DFT results

| Compound | Symmetry | System | Theory | Remark | Result |
|---|---|---|---|---|---|
| NiFeB2 | Pmn21 | manganese incorporated on the iron sublattice, x_Mn = 25% | DFT-PBE | - | density of states within about 0.4 eV of the Fermi energy 0.515 states/eV per atom; spin polarisation of the electronic states near the Fermi level -25.86 %; M_tot per cell 2.967 μ_B; largest on-site spin moment 1.131 μ_B |
| MoTaN2 | P-3m1 | neutral carbon interstitial defect, supercell of 32 atoms | DFT-PBE | - | density of states within about 0.4 eV of the Fermi energy 0.409 states/eV per atom |
| ordered Hf0.5Zr0.5N | P-6m2 | - | DFT-PBEsol | - | density of states within about 0.4 eV of the Fermi energy 0.252 states/eV per atom |
| WNb3Hf2N6 | P3m1 | - | DFT-PBE | - | density of states within about 0.4 eV of the Fermi energy 0.322 states/eV per atom |
| VTaTi2Si4 | Pmm2 | - | vdW-DF-cx | - | density of states within about 0.4 eV of the Fermi energy 0.579 states/eV per atom |
| TiNbRu4Al2 | R-3m | neutral Nb-on-Ti antisite, 32-atom cell | DFT-r2SCAN | doubtful | density of states within about 0.4 eV of the Fermi energy 0.359 states/eV per atom |
| TaScB4 | Pmmm | - | DFT-PBE | - | density of states within about 0.4 eV of the Fermi energy 0.116 states/eV per atom |
| TiCuAl4 | I-4m2 | Ag substituting for Cu, 1 in 4 | DFT-PBE | - | density of states within about 0.4 eV of the Fermi energy 0.458 states/eV per atom |
| titanium disulphide | P42/mnm | - | DFT-PBEsol | - | density of states within about 0.4 eV of the Fermi energy 0.224 states/eV per atom |
| TiCaB4C4 | P4/m | neutral vacant titanium site, supercell of 40 atoms | DFT-PBEsol | - | density of states within about 0.4 eV of the Fermi energy 0.168 states/eV per atom |
| theta-tantalum(III) nitride | - | selenium incorporated on the nitrogen sublattice, 1 in every 18 substituted | DFT-r2SCAN | - | density of states within about 0.4 eV of the Fermi energy 0.076 states/eV per atom |
| InZr2C MAX phase | - | - | DFT-r2SCAN | - | density of states within about 0.4 eV of the Fermi energy 0.297 states/eV per atom |
| Ti2HfCN2 | P-3m1 | Bi substituting for Ti, 1 in 8 | WC | - | density of states within about 0.4 eV of the Fermi energy 0.313 states/eV per atom |
| ordered NaAlSi0.5Ge0.5 | P4mm | neutral vacant sodium site (next to 4 Al, 1 Ge, 4 Na and 4 Si), supercell of 24 atoms | DFT (LDA) | - | density of states within about 0.4 eV of the Fermi energy 0.183 states/eV per atom |
| ordered NbW0.5Mo0.5Se4 | Pmm2 | chlorine incorporated on the selenium sublattice (site 2 of 4), 1 in every 16 substituted | GFN1-xTB (tight binding) | doubtful: it relaxed to a cell whose proportions differ from the given one's by over 8% | density of states within about 0.4 eV of the Fermi energy 0.490 states/eV per atom |
| TaMoS2Se2 | P-6m2 | iodine incorporated on the sulfur sublattice, 1 in every 8 substituted | r2SCAN+rVV10 | - | density of states within about 0.4 eV of the Fermi energy 0.253 states/eV per atom |
| L12 PdNi3 | - | neutral antisite palladium on the nickel sublattice, supercell of 32 atoms | DFT-PBE | - | density of states within about 0.4 eV of the Fermi energy 1.512 states/eV per atom; spin polarisation of the electronic states near the Fermi level -65.45 %; M_tot per cell 19.04 μ_B; largest on-site spin moment 0.754 μ_B |
| ReMoS2Te2 | Imm2 | - | DFT-r2SCAN | - | density of states within about 0.4 eV of the Fermi energy 0.377 states/eV per atom |
| Fe2Ni | I4/mmm | neutral Ni vacancy, under -0.5% of biaxial strain in the (001) plane, 27-atom cell | DFT (LDA) | - | density of states within about 0.4 eV of the Fermi energy 1.263 states/eV per atom; spin polarisation of the electronic states near the Fermi level 8.04 %; M_tot per cell 42.48 μ_B; largest on-site spin moment 2.127 μ_B |
| Si4C3Ge | Amm2 | - | DFT-PBEsol | - | density of states within about 0.4 eV of the Fermi energy 0.104 states/eV per atom |
| TaNbAl10 | P312 | Sn substituting for Al (site 4 of 5), 10% Sn | DFT-r2SCAN | doubtful | density of states within about 0.4 eV of the Fermi energy 0.292 states/eV per atom |
| In2Cu3Ag3 | Pmm2 | - | DFT-PBE | - | density of states within about 0.4 eV of the Fermi energy 0.297 states/eV per atom |
| FeRu2V | Fm-3m | tantalum incorporated on the vanadium sublattice, x_Ta = 12.5% | DFT-r2SCAN | - | density of states within about 0.4 eV of the Fermi energy 0.516 states/eV per atom; spin polarisation of the electronic states near the Fermi level -18.16 %; M_tot per cell 37.33 μ_B; largest on-site spin moment 3.313 μ_B |
| W2NbTaS5O3 | Cm | - | DFT-PBE | - | density of states within about 0.4 eV of the Fermi energy 0.384 states/eV per atom; mixing energy relative to TaNbW2O8 and TaNbW2S8 in the Cmm2 structure 127.4 meV/atom |
| AlTi2N | Cmcm | -0.5% biaxial strain in the (10-10) plane, indexed on the ordered cell | r2SCAN+rVV10 | - | density of states within about 0.4 eV of the Fermi energy 0.420 states/eV per atom |
| SnMg14Li | Amm2 | - | DFT-PBEsol | - | density of states within about 0.4 eV of the Fermi energy 0.404 states/eV per atom |
| La2Be3As3P | Amm2 | - | DFT-PBE | - | density of states within about 0.4 eV of the Fermi energy 0.212 states/eV per atom |
| Cd3Ni3S4 | Pm | phosphorus incorporated on the sulfur sublattice (next to 1 Ni), x_P = 12.5% | DFT-PBEsol | doubtful | density of states within about 0.4 eV of the Fermi energy 0.460 states/eV per atom |
| Pt3SSe5 | P3m1 | neutral oxygen interstitial defect, supercell of 36 atoms | PBE+D3(BJ) | - | density of states within about 0.4 eV of the Fermi energy 0.214 states/eV per atom |
| MgAg | R-3m | neutral Ag-on-Mg antisite, 32-atom cell | DFT-PBE | - | density of states within about 0.4 eV of the Fermi energy 0.320 states/eV per atom |
| ordered Ta0.5Nb0.5N | Imm2 | boron incorporated on the nitrogen sublattice (next to 4 Nb and 2 Ta), x_B = 25% | DFT-PBE | - | density of states within about 0.4 eV of the Fermi energy 0.556 states/eV per atom |
| cubic rhenium(VI) oxide | - | - | DFT (LDA) | doubtful | density of states within about 0.4 eV of the Fermi energy 0.211 states/eV per atom |